Relaxed structures from a DFT study of interstitial Cu at the threading screw (c-type) dislocation in GaN (P63mc)

They can include metastable forms and reference structures, such as a clean host or a free molecule. Learned potentials proposed many of the starting structures, and made any amorphous part.

The defect in the dipole's cell (CuGa336N336, charge -3, net moment 0.2 μB), relaxed in r2SCAN:
673
Lattice="17.5781 -19.2567 2.5678 20.6375 19.2567 -2.5087 0 0 10.3674" pbc="T T T"
N 15.407 13.26 -1.417
N 16.98 10.518 -1.349
N 23.316 10.564 -1.291
N 24.898 13.326 -1.28
N 20.145 10.549 -1.241
N 18.555 13.307 -1.197
N 21.725 13.324 -1.157
N 20.126 16.083 -0.951
N 23.297 16.091 -0.986
Ga 13.753 8.689 -0.931
Ga 26.534 8.711 -0.86
Ga 15.356 11.432 -0.817
Ga 15.346 5.944 -0.663
Ga 24.929 5.984 -0.651
Ga 16.947 8.693 -0.689
Ga 23.333 8.727 -0.651
Ga 24.93 11.472 -0.716
Ga 20.139 8.714 -0.594
Ga 18.538 11.457 -0.624
Ga 21.733 11.47 -0.591
Ga 16.935 14.207 -0.594
Ga 18.545 5.959 -0.508
Ga 21.738 5.973 -0.502
Ga 20.127 14.214 -0.463
Ga 23.323 14.22 -0.503
N 4.248 3.24 -0.25
Ga 16.952 3.211 -0.327
Ga 20.142 3.222 -0.276
Ga 23.325 3.23 -0.338
Ga 18.524 16.963 -0.252
Ga 21.707 16.965 -0.223
N 30.575 1.217 -0.095
Ga 12.195 0.463 0.028
Ga 15.379 0.466 -0.004
Ga 18.559 0.469 0.003
Ga 21.722 0.477 0.004
Ga 24.861 0.479 -0.025
N 7.489 3.228 0.05
N 32.836 3.321 0.066
N 9.259 0.382 0.234
Ga 2.633 2.288 0.236
Ga 23.375 -2.273 0.352
Ga 5.827 2.285 0.352
Ga 34.438 2.299 0.41
Ga 13.823 -2.283 0.49
N 9.05 5.947 0.49
N 31.219 6.005 0.536
Ga 26.562 -2.282 0.554
Ga 24.975 -5.036 0.744
N 10.621 8.696 0.677
N 8.946 -3.148 0.787
N 10.733 3.215 0.795
N 29.654 8.756 0.775
N 7.431 -5.928 0.936
Ga 12.242 -5.022 0.922
Ga 10.632 -2.242 0.947
Ga 9.049 2.383 0.86
N 29.428 3.377 0.851
Ga 7.395 5.029 0.864
Ga 32.897 5.103 0.893
Ga 31.23 2.63 0.966
N 12.223 5.941 0.96
N 28.004 6.052 0.97
N 13.794 8.692 1.024
Ga 28.136 -5.051 1.132
N 31.465 -3.266 1.094
Ga 8.987 7.776 1.135
N 26.466 8.768 1.095
N 15.394 11.434 1.136
Ga 10.649 -7.773 1.165
N 24.892 11.511 1.239
N 5.814 -3.167 1.324
N 15.371 5.918 1.293
N 24.862 6.006 1.301
N 16.965 8.684 1.265
N 23.298 8.743 1.302
N 18.553 11.464 1.329
Ga 29.741 -7.808 1.414
Ga 9.063 -4.985 1.378
Ga 29.827 -2.249 1.375
N 13.801 3.134 1.436
N 26.38 3.292 1.363
Ga 10.583 5.022 1.379
Ga 29.639 5.143 1.407
N 18.547 5.935 1.447
N 20.134 8.711 1.36
N 21.72 11.488 1.362
N 16.979 14.222 1.36
Ga 7.48 -7.775 1.521
N 34.543 -3.174 1.499
Cu 29.633 0.056 1.45
N 21.715 5.959 1.451
Ga 12.165 7.783 1.521
N 20.138 14.239 1.49
N 23.307 14.257 1.452
Ga 31.347 -5.081 1.647
N 27.74 0.589 1.572
N 16.967 3.166 1.63
N 23.288 3.203 1.615
Ga 28.094 7.851 1.588
Ga 13.755 10.535 1.625
N 7.163 -0.377 1.667
N 20.135 3.184 1.679
Ga 26.516 10.586 1.741
N 18.554 16.997 1.702
N 21.716 17.003 1.731
Ga 5.877 -5.033 1.797
N 4.17 -0.393 1.81
N 32.982 -0.339 1.835
Ga 15.346 7.78 1.83
Ga 15.364 13.259 1.815
Ga 7.398 -2.256 1.896
N 1.041 -0.409 1.855
N 36.113 -0.404 1.914
N 24.844 0.43 1.926
Ga 28.01 2.395 1.887
Ga 13.751 5.024 1.862
Ga 26.491 5.121 1.856
Ga 24.915 7.84 1.874
Ga 16.949 10.525 1.882
Ga 23.327 10.572 1.94
Ga 24.925 13.326 1.95
N 12.245 0.281 1.985
N 15.404 0.393 1.951
N 18.567 0.419 1.958
N 21.721 0.429 1.959
Ga 18.543 7.79 1.996
Ga 21.733 7.81 2.01
Ga 20.137 10.549 1.989
Ga 18.539 13.288 2.03
Ga 32.918 -2.27 2.105
Ga 12.229 2.216 2.054
Ga 16.948 5.04 2.095
Ga 23.326 5.07 2.094
Ga 21.729 13.307 2.073
Ga 4.251 -2.281 2.194
N 2.626 2.351 2.192
Ga 20.141 5.052 2.165
Ga 23.321 16.059 2.242
N 15.404 -16.016 2.328
N 18.615 -16.019 2.259
N 17.011 -2.337 2.28
N 20.196 -2.329 2.252
N 23.387 -2.329 2.312
Ga 8.807 0.345 2.308
Ga 15.378 2.288 2.318
Ga 24.909 2.327 2.266
N 5.804 2.377 2.301
Ga 20.124 16.044 2.277
N 13.835 -2.363 2.441
Ga 18.557 2.3 2.396
Ga 21.736 2.31 2.392
N 34.473 2.376 2.369
N 17.012 -13.28 2.518
N 20.216 -13.283 2.513
N 18.612 -5.071 2.483
N 21.806 -5.07 2.517
N 26.615 -2.325 2.526
N 18.614 -10.544 2.612
N 17.016 -7.805 2.638
N 20.213 -7.808 2.612
N 15.419 -5.079 2.592
Ga 2.611 0.462 2.593
Ga 5.722 0.473 2.587
N 23.425 -13.292 2.685
N 13.821 -13.241 2.682
N 15.418 -10.531 2.702
N 21.816 -10.548 2.679
N 23.411 -7.807 2.738
N 25.003 -5.06 2.7
Ga 16.994 -0.453 2.702
Ga 20.159 -0.447 2.697
Ga 23.316 -0.435 2.708
Ga 26.496 -0.384 2.657
Ga 34.538 0.465 2.682
Ga 37.679 0.458 2.671
Ga 31.499 0.62 2.745
Ga 17.014 -16.969 2.811
N 13.816 -7.807 2.813
Ga 13.84 -0.46 2.761
N 8.958 2.267 2.814
N 7.423 5.058 2.817
N 32.88 5.158 2.847
N 25.014 -10.558 2.902
N 12.205 -10.519 2.942
N 12.232 -5.086 2.874
N 10.678 -2.422 2.906
N 31.298 2.553 2.861
N 26.6 -7.812 3.008
Ga 18.612 -3.201 2.975
Ga 21.796 -3.194 2.996
Ga 4.206 3.212 2.977
Ga 15.423 -14.215 3.147
Ga 18.611 -14.219 3.068
Ga 21.795 -14.222 3.146
N 10.611 -7.76 3.122
N 28.195 -5.071 3.092
Ga 15.442 -3.209 3.073
Ga 24.995 -3.164 3.135
Ga 10.717 -0.534 3.113
N 9.032 7.763 3.092
Ga 20.205 -11.465 3.242
Ga 17.03 -5.955 3.209
Ga 20.209 -5.952 3.175
Ga 17.022 -11.464 3.25
Ga 18.617 -8.709 3.26
Ga 21.799 -8.708 3.315
Ga 23.392 -5.944 3.287
N 9.01 -4.988 3.339
Ga 7.378 3.177 3.264
Ga 32.964 3.294 3.316
N 10.63 4.974 3.34
Ga 23.385 -11.471 3.395
Ga 13.841 -11.437 3.415
Ga 15.437 -8.706 3.357
N 29.787 -7.807 3.371
Ga 13.854 -5.967 3.397
Ga 12.302 -3.236 3.375
N 29.912 -2.465 3.365
N 29.633 5.114 3.359
Ga 24.975 -8.716 3.518
N 7.432 -7.743 3.479
N 12.208 7.749 3.479
N 28.064 7.826 3.548
Ga 12.241 -8.693 3.595
Ga 26.556 -5.953 3.562
N 31.418 -5.091 3.597
Ga 28.187 -3.204 3.597
N 13.796 10.519 3.58
Ga 10.65 -11.443 3.724
Ga 10.656 -5.927 3.745
Ga 8.982 5.923 3.715
N 26.485 10.579 3.697
Ga 28.152 -8.716 3.842
N 5.843 -4.976 3.756
N 27.974 2.316 3.839
N 13.8 4.983 3.82
N 26.465 5.082 3.816
Ga 31.3 5.975 3.767
N 15.382 7.759 3.786
N 24.893 7.822 3.829
N 16.973 10.527 3.835
N 15.389 13.286 3.765
Ga 9.064 -8.681 3.931
N 7.428 -2.172 3.856
Ga 29.806 -0.597 3.868
Ga 29.651 3.258 3.919
N 18.557 7.777 3.949
Ga 10.575 8.695 3.904
N 20.143 10.55 3.943
N 23.312 10.571 3.895
N 24.894 13.334 3.905
Ga 29.744 -5.963 3.986
Ga 9.08 -3.162 3.991
N 12.248 2.174 3.999
Ga 10.57 3.139 3.992
N 16.97 5.01 4.05
N 23.307 5.046 4.05
N 21.727 7.798 3.964
Ga 29.705 8.732 4.003
N 18.555 13.303 3.985
N 21.723 13.326 4.027
N 32.995 -2.255 4.054
N 4.255 -2.233 4.15
N 20.142 5.028 4.119
Ga 7.478 -5.924 4.165
N 24.877 2.291 4.226
Ga 12.157 5.929 4.188
Ga 28.115 5.994 4.23
N 20.12 16.083 4.234
N 23.292 16.094 4.199
Ga 31.37 -3.277 4.319
N 15.387 2.245 4.271
N 21.727 2.276 4.347
Ga 13.752 8.695 4.252
Ga 26.521 8.739 4.33
N 18.559 2.264 4.35
Ga 15.347 11.447 4.364
N 2.654 0.502 4.546
N 5.851 0.533 4.519
Ga 15.346 5.946 4.521
Ga 24.922 5.997 4.535
Ga 16.943 8.698 4.494
Ga 23.328 8.733 4.535
Ga 24.924 11.482 4.47
Ga 5.896 -3.174 4.55
N 26.416 -0.476 4.638
N 34.545 0.502 4.635
N 37.696 0.497 4.625
Ga 26.508 3.268 4.591
Ga 20.137 8.715 4.591
Ga 18.537 11.455 4.56
Ga 21.729 11.473 4.594
Ga 16.936 14.197 4.591
Ga 34.517 -3.227 4.715
N 13.776 -0.511 4.716
N 16.974 -0.491 4.656
N 20.152 -0.484 4.651
N 23.307 -0.482 4.662
N 31.392 0.474 4.735
Ga 13.746 3.197 4.66
Ga 18.544 5.96 4.676
Ga 21.736 5.976 4.682
Ga 20.124 14.213 4.721
Ga 23.319 14.224 4.682
N 17.024 -16.909 4.768
Ga 28.055 0.509 4.816
Ga 23.332 3.239 4.844
N 18.597 -3.226 4.93
Ga 7.507 -0.407 4.907
N 4.252 3.24 4.933
Ga 16.955 3.211 4.857
Ga 20.147 3.222 4.908
Ga 18.512 16.956 4.933
N 18.613 -14.169 5.022
N 15.392 -3.231 5.029
N 21.798 -3.226 4.953
Ga 4.262 -0.45 5.045
Ga 21.701 16.965 4.962
N 15.421 -14.159 5.103
N 21.804 -14.168 5.099
N 20.21 -5.964 5.129
N 25.008 -3.226 5.097
Ga 1.066 -0.461 5.088
Ga 32.944 -0.502 5.069
Ga 36.106 -0.472 5.148
N 10.463 -0.408 5.093
Ga 24.897 0.509 5.139
N 17.014 -11.431 5.204
N 20.212 -11.436 5.194
N 18.612 -8.699 5.213
N 17.007 -5.961 5.163
N 23.415 -5.969 5.243
Ga 12.197 0.465 5.212
Ga 15.382 0.467 5.18
Ga 18.566 0.47 5.188
Ga 21.74 0.481 5.19
N 7.491 3.227 5.234
N 32.902 3.273 5.242
N 23.41 -11.453 5.348
N 15.412 -8.687 5.311
N 21.814 -8.706 5.268
N 12.166 -3.203 5.338
N 13.821 -11.404 5.369
N 13.797 -5.955 5.354
N 9.26 0.383 5.419
Ga 2.639 2.288 5.42
Ga 15.442 -16.043 5.55
Ga 18.613 -16.045 5.487
N 25.012 -8.727 5.473
N 26.611 -5.975 5.519
Ga 17.007 -2.282 5.509
Ga 20.196 -2.278 5.48
Ga 23.386 -2.265 5.536
Ga 5.829 2.285 5.536
N 12.203 -8.685 5.551
N 28.251 -3.198 5.57
Ga 34.498 2.27 5.601
Ga 17.024 -13.291 5.747
Ga 20.201 -13.293 5.743
N 10.614 -11.431 5.682
N 10.591 -5.927 5.704
Ga 18.614 -5.03 5.713
Ga 21.801 -5.028 5.746
Ga 13.825 -2.281 5.673
Ga 26.573 -2.244 5.713
N 9.051 5.944 5.673
N 31.25 5.966 5.724
Ga 18.615 -10.538 5.843
N 28.2 -8.737 5.799
Ga 20.209 -7.784 5.843
Ga 15.428 -5.033 5.823
Ga 31.335 2.252 5.813
Ga 13.86 -13.257 5.92
Ga 23.38 -13.305 5.912
Ga 15.438 -10.526 5.936
Ga 21.797 -10.542 5.908
N 9.021 -8.684 5.888
Ga 17.026 -7.781 5.87
N 29.798 -5.971 5.941
Ga 24.982 -5.017 5.93
N 29.629 3.204 5.863
N 10.62 8.688 5.859
Ga 13.836 -7.781 6.044
Ga 23.393 -7.786 5.967
N 8.945 -3.143 5.971
Ga 9.05 2.382 6.043
N 10.735 3.213 5.979
Ga 7.395 5.027 6.047
N 29.665 8.732 5.959
Ga 24.98 -10.558 6.13
N 7.429 -5.918 6.121
Ga 12.244 -5.017 6.106
Ga 10.633 -2.24 6.131
Ga 32.9 5.037 6.094
N 12.225 5.937 6.144
Ga 12.244 -10.527 6.172
Ga 26.567 -7.792 6.233
N 28.094 5.954 6.185
N 13.797 8.684 6.207
Ga 28.147 -5.014 6.301
N 31.393 -3.184 6.257
Ga 8.985 7.772 6.318
N 26.495 8.729 6.285
N 15.399 11.421 6.316
Ga 10.652 -7.762 6.35
N 16.97 8.678 6.448
N 24.903 11.496 6.425
N 5.812 -3.163 6.509
N 26.511 3.171 6.545
N 15.375 5.914 6.477
N 24.909 5.957 6.488
N 20.143 8.704 6.544
N 23.317 8.723 6.488
N 18.559 11.458 6.514
N 21.728 11.481 6.547
N 16.984 14.213 6.546
Ga 29.741 -7.794 6.598
Ga 9.063 -4.98 6.563
Ga 29.712 -2.247 6.628
N 13.805 3.132 6.62
Ga 10.584 5.02 6.563
Ga 29.738 4.967 6.598
N 18.556 5.929 6.631
N 21.735 5.946 6.637
N 23.311 14.252 6.637
Ga 7.478 -7.764 6.706
N 34.538 -3.194 6.673
Ga 12.166 7.779 6.705
N 20.14 14.238 6.675
Ga 31.327 -5.038 6.816
N 28.24 0.347 6.806
N 16.975 3.163 6.814
N 23.34 3.18 6.802
Ga 28.126 7.789 6.777
Ga 13.76 10.525 6.808
N 7.163 -0.374 6.852
N 20.156 3.177 6.863
Ga 26.527 10.561 6.924
N 18.547 16.999 6.888
N 21.714 17.003 6.916
Ga 5.876 -5.029 6.982
N 1.03 -0.41 7.042
N 4.166 -0.392 6.995
N 32.936 -0.437 7.019
Ga 28.174 2.29 7.041
Ga 13.753 5.022 7.046
Ga 26.542 5.043 7.035
Ga 15.35 7.776 7.014
Ga 15.375 13.24 6.998
Ga 7.397 -2.254 7.081
N 36.082 -0.414 7.105
N 15.411 0.392 7.135
N 18.584 0.417 7.143
N 21.768 0.422 7.145
N 24.969 0.402 7.1
Ga 24.936 7.806 7.057
Ga 16.955 10.518 7.066
Ga 23.335 10.559 7.124
Ga 24.929 13.317 7.133
N 29.488 -0.358 7.183
N 12.249 0.279 7.169
Ga 12.232 2.215 7.239
Ga 18.549 7.785 7.18
Ga 21.743 7.8 7.195
Ga 20.143 10.543 7.174
Ga 18.544 13.283 7.216
Ga 32.911 -2.327 7.295
Ga 16.953 5.038 7.279
Ga 20.151 5.047 7.35
Ga 23.348 5.052 7.281
Ga 21.732 13.303 7.256
N 18.626 -16.017 7.441
Ga 4.248 -2.279 7.378
N 20.205 -2.329 7.435
N 2.624 2.35 7.376
Ga 23.32 16.058 7.426
N 15.432 -16.013 7.506
N 17.015 -2.338 7.463
N 23.407 -2.334 7.495
Ga 8.807 0.345 7.494
Ga 15.383 2.286 7.502
Ga 24.963 2.298 7.466
N 5.803 2.377 7.484
Ga 20.121 16.047 7.461
N 13.837 -2.365 7.625
Ga 18.568 2.298 7.58
Ga 21.761 2.304 7.577
N 34.477 2.338 7.555
N 17.016 -13.279 7.701
N 20.218 -13.282 7.697
N 18.613 -5.07 7.667
N 21.807 -5.069 7.7
N 26.643 -2.398 7.686
Ga 31.305 0.418 7.671
N 18.614 -10.544 7.796
N 17.015 -7.807 7.822
N 20.212 -7.808 7.796
N 15.419 -5.08 7.776
Ga 2.603 0.462 7.778
Ga 5.719 0.473 7.771
N 31.323 2.302 7.759
N 13.819 -13.263 7.874
N 23.424 -13.295 7.868
N 15.415 -10.537 7.888
N 21.815 -10.55 7.862
N 23.409 -7.812 7.921
N 25.001 -5.073 7.885
Ga 13.844 -0.462 7.944
Ga 17.004 -0.453 7.885
Ga 26.58 -0.473 7.862
Ga 20.183 -0.446 7.879
Ga 23.376 -0.44 7.891
Ga 34.474 0.436 7.868
Ga 37.656 0.454 7.854
Ga 17.033 -16.97 7.997
N 13.815 -7.811 7.998
N 8.958 2.267 7.998
N 7.421 5.056 8.001
N 32.858 5.062 8.041
N 25.011 -10.567 8.084
N 12.205 -10.531 8.128
N 12.232 -5.089 8.059
N 10.678 -2.424 8.09
N 26.592 -7.838 8.186
Ga 18.617 -3.199 8.159
Ga 21.805 -3.192 8.181
Ga 4.203 3.21 8.161
Ga 15.431 -14.22 8.334
Ga 18.614 -14.219 8.253
Ga 21.796 -14.223 8.33
N 10.612 -7.768 8.307
N 28.184 -5.151 8.251
Ga 15.444 -3.209 8.257
Ga 25.003 -3.179 8.332
Ga 10.718 -0.536 8.297
N 9.029 7.759 8.276
Ga 17.022 -11.465 8.436
Ga 20.204 -11.465 8.426
Ga 18.616 -8.709 8.444
Ga 17.03 -5.956 8.393
Ga 20.209 -5.951 8.359
Ga 7.377 3.176 8.448
Ga 32.851 3.159 8.446
Ga 15.435 -8.711 8.542
Ga 21.797 -8.71 8.498
Ga 23.388 -5.949 8.471
N 9.011 -4.992 8.523
N 29.891 -2.632 8.546
N 10.629 4.972 8.524
Ga 13.838 -11.456 8.602
Ga 23.383 -11.475 8.578
N 29.789 -7.827 8.555
Ga 13.854 -5.971 8.582
Ga 12.302 -3.238 8.559
N 29.662 4.885 8.561
Ga 24.968 -8.728 8.702
N 7.437 -7.754 8.663
Ga 26.543 -5.989 8.748
N 12.208 7.744 8.663
N 28.081 7.766 8.729
Ga 12.24 -8.704 8.781
N 31.428 -5.128 8.766
Ga 28.15 -3.326 8.816
N 13.799 10.511 8.765
Ga 10.655 -11.478 8.913
Ga 10.656 -5.933 8.929
N 5.846 -4.981 8.94
Ga 8.981 5.92 8.899
Ga 31.266 5.893 8.941
N 26.493 10.558 8.878
Ga 28.15 -8.727 9.025
N 7.428 -2.174 9.04
N 27.916 2.212 8.996
N 13.8 4.982 9.004
N 26.461 5.038 8.985
N 15.383 7.756 8.97
N 24.899 7.806 9.009
Ga 9.066 -8.699 9.115
N 18.561 7.773 9.133
N 21.73 7.794 9.147
Ga 10.574 8.688 9.088
Ga 29.75 -5.988 9.169
Ga 9.08 -3.165 9.175
N 32.992 -2.292 9.246
N 12.246 2.173 9.183
Ga 10.569 3.138 9.175
N 16.97 5.009 9.233
N 23.308 5.036 9.233
Ga 29.704 8.704 9.185
Ga 7.479 -5.932 9.348
N 4.255 -2.234 9.334
Ga 29.606 -0.911 9.298
Ga 29.703 2.891 9.279
N 20.142 5.026 9.302
N 24.862 2.26 9.416
Ga 12.156 5.927 9.371
Ga 28.143 5.903 9.383
Ga 31.391 -3.337 9.523
N 15.384 2.244 9.454
N 18.555 2.263 9.533
N 21.718 2.272 9.528
N 31.256 0.136 9.582
Ga 5.895 -3.177 9.733
N 2.646 0.502 9.73
N 5.848 0.533 9.703
N 26.3 -0.596 9.791
N 16.968 -0.493 9.838
N 20.138 -0.488 9.83
N 23.273 -0.496 9.836
N 34.486 0.506 9.821
N 37.675 0.498 9.807
Ga 13.744 3.196 9.843
Ga 26.496 3.246 9.784
Ga 34.518 -3.237 9.91
N 13.773 -0.513 9.9
N 17.02 -16.914 9.953
Ga 27.884 0.489 10.048
N 18.591 -3.23 10.113
N 21.787 -3.233 10.136
Ga 7.504 -0.408 10.09
N 18.609 -14.173 10.207
N 15.389 -3.235 10.213
Ga 32.895 -0.51 10.24
Ga 4.258 -0.45 10.228
N 15.414 -14.177 10.288
N 21.801 -14.169 10.283
N 17.003 -5.967 10.347
N 20.205 -5.969 10.313
N 24.984 -3.254 10.291
Ga 1.054 -0.459 10.268
Ga 36.075 -0.46 10.325
N 10.462 -0.41 10.277
N 17.009 -11.438 10.389
N 20.208 -11.44 10.378
N 18.608 -8.703 10.397
N 23.404 -5.982 10.427
N 23.406 -11.458 10.532
N 15.405 -8.7 10.495
N 21.809 -8.712 10.452
N 13.794 -5.963 10.538
N 12.164 -3.207 10.522
N 13.808 -11.438 10.554
Ga 15.423 -16.061 10.737
Ga 18.607 -16.05 10.671
N 12.198 -8.705 10.737
N 25.003 -8.74 10.658
N 26.595 -6.01 10.705
Ga 17.004 -2.284 10.692
Ga 20.19 -2.28 10.663
N 28.185 -3.293 10.755
Ga 17.015 -13.3 10.931
Ga 20.197 -13.296 10.927
N 10.606 -11.487 10.869
N 10.59 -5.936 10.888
Ga 18.61 -5.034 10.897
Ga 21.796 -5.033 10.929
Ga 18.609 -10.543 11.027
N 28.197 -8.747 10.983
Ga 20.205 -7.788 11.026
Ga 15.425 -5.038 11.007
Ga 13.831 -13.304 11.095
Ga 23.378 -13.308 11.096
Ga 15.425 -10.543 11.116
Ga 21.793 -10.546 11.092
N 9.022 -8.705 11.071
Ga 17.02 -7.788 11.053
N 29.799 -5.989 11.129
Ga 13.83 -7.792 11.227
Ga 23.387 -7.794 11.151
Ga 24.976 -10.566 11.314
Ga 12.232 -10.556 11.352
Ga 26.559 -7.81 11.42
